Calculated properties

Task: estimate the HSE06 result for WSi5C6 (space group C222).
Answer: electronic density of states near the Fermi level (within about 0.4 eV) 0.310 states/eV per atom

Task: estimate the r2SCAN result for Ti3NbPdPt (space group I4/mmm).
Answer: electronic density of states near the Fermi level (within about 0.4 eV) 1.096 states/eV per atom and highest zone-center phonon frequency of the computed cell 284.4 cm⁻¹

Task: estimate the HSE06+D3(BJ) result for HfTa2Pt2S10 (space group C2/m) (-1.5% (100) biaxial strain).
Answer: electronic density of states near the Fermi level (within about 0.4 eV) 0.212 states/eV per atom, strain energy 4.280 meV/atom and average in-plane stress (σxx + σyy)/2 (tensile > 0) -2.438 GPa

Q: What does r2SCAN give for Pt2PdB (space group Imma)?
A: The electronic density of states near the Fermi level (within about 0.4 eV) is 0.487 states/eV per atom.

Q: What does rSCAN give for Zr6CN5 (space group P-31m) (constrained to the Nb6CN5 lattice)?
A: The electronic density of states near the Fermi level (within about 0.4 eV) is 0.273 states/eV per atom.

Q: What does SCAN give for Mg3Zn2 (space group Immm)?
A: The electronic density of states near the Fermi level (within about 0.4 eV) is 0.309 states/eV per atom.

Task: estimate the HSE06 result for LaCo2NiC (space group P4/mmm).
Answer: electronic density of states near the Fermi level (within about 0.4 eV) 0.277 states/eV per atom and highest zone-center phonon frequency of the computed cell 647.8 cm⁻¹

Q: What does OFR2 give for Si6GeCSn4 (space group C2) (+1.2% (001) biaxial strain)?
A: The electronic density of states near the Fermi level (within about 0.4 eV) is 0.131 states/eV per atom.

Task: estimate the OFR2 result for NiPt3Al8 (space group Pm-3m) (remark: doubtful).
Answer: electronic density of states near the Fermi level (within about 0.4 eV) 0.360 states/eV per atom

Task: estimate the r2SCAN result for V10InGa (space group C2/m).
Answer: electronic density of states near the Fermi level (within about 0.4 eV) 0.901 states/eV per atom

Q: What does rVV10 give for Mo2TiTe6 (space group R-3)?
A: The electronic density of states near the Fermi level (within about 0.4 eV) is 0.627 states/eV per atom.

Task: estimate the vdW-DF result for LuScTiCo3 (space group C2/m).
Answer: electronic density of states near the Fermi level (within about 0.4 eV) 0.680 states/eV per atom, spin polarisation of the electronic states near the Fermi level 8.08 % and maximum local spin moment 0.531 Bohr magnetons

Q: What does r2SCAN+SOC give for Au4In2Sn3BiSb2 (space group I-42m)?
A: The electronic density of states near the Fermi level (within about 0.4 eV) is 0.405 states/eV per atom and the excess enthalpy over a mechanical mixture of P-4m2 Au2InSn2Sb and P-4m2 Au2InBi2Sb is -3.374 meV/atom.

Q: What does HSE12s give for MgSn2As2 (space group C2/m)?
A: The electronic density of states near the Fermi level (within about 0.4 eV) is 0.237 states/eV per atom.

Task: estimate the LDA (VWN) result for tantalum mononitride (TaN) (space group Cmcm).
Answer: electronic density of states near the Fermi level (within about 0.4 eV) 0.260 states/eV per atom

Q: What does r2SCAN give for Sr2IrPtGe6 (space group Amm2)?
A: The electronic density of states near the Fermi level (within about 0.4 eV) is 0.303 states/eV per atom, the highest zone-center phonon frequency of the computed cell is 248.5 cm⁻¹ and the excess enthalpy over a mechanical mixture of I4mm SrIrGe3 and I4mm SrPtGe3 is -5.976 meV/atom.

Q: What does LDA give for Hf3ZrSe5Te3 (space group P3m1)?
A: The electronic density of states near the Fermi level (within about 0.4 eV) is 0.240 states/eV per atom.

Task: estimate the PBEsol result for Ag4InSn (space group Amm2).
Answer: electronic density of states near the Fermi level (within about 0.4 eV) 0.249 states/eV per atom, highest zone-center phonon frequency of the computed cell 154.4 cm⁻¹ and excess enthalpy over a mechanical mixture of Cmcm Ag2In and Cmcm Ag2Sn -6.789 meV/atom

Task: estimate the r2SCAN result for Pd3Pt5Ag (space group Imm2).
Answer: electronic density of states near the Fermi level (within about 0.4 eV) 1.366 states/eV per atom, highest zone-center phonon frequency of the computed cell 195.0 cm⁻¹ and excess enthalpy over a mechanical mixture of I4/mmm Pt8Ag and I4/mmm Pd8Ag -18.64 meV/atom

Q: What does r2SCAN+D3(BJ) give for Nb8TeSe3 (space group I4mm)?
A: The electronic density of states near the Fermi level (within about 0.4 eV) is 0.556 states/eV per atom, the highest zone-center phonon frequency of the computed cell is 262.1 cm⁻¹ and the excess enthalpy over a mechanical mixture of P4/nmm Nb2Se and P4/nmm Nb2Te is 2.715 meV/atom.

Task: estimate the r2SCAN result for Mg3Y2Mn (space group P4/mmm) (remark: doubtful: it relaxed to a cell whose proportions differ from the given one's by over 8%).
Answer: electronic density of states near the Fermi level (within about 0.4 eV) 0.739 states/eV per atom, spin polarisation of the electronic states near the Fermi level -26.09 % and maximum local spin moment 4.424 Bohr magnetons

Q: What does r2SCAN+SOC give for BaAuSb (space group I41md)?
A: The electronic density of states near the Fermi level (within about 0.4 eV) is 0.209 states/eV per atom.

Task: estimate the PBEsol result for Sc4Au4CuAg3 (space group I4mm).
Answer: electronic density of states near the Fermi level (within about 0.4 eV) 0.369 states/eV per atom, Voigt–Reuss–Hill shear modulus 45.71 GPa, VRH-averaged elastic modulus E 122.0 GPa, highest zone-center phonon frequency of the computed cell 246.1 cm⁻¹, excess enthalpy over a mechanical mixture of P4/mmm ScAuAg and P4/mmm ScAuCu 7.949 meV/atom and ν (Hill average) 0.335

Task: estimate the LDA result for Sc6InAgZn4 (space group I4/mmm).
Answer: electronic density of states near the Fermi level (within about 0.4 eV) 0.891 states/eV per atom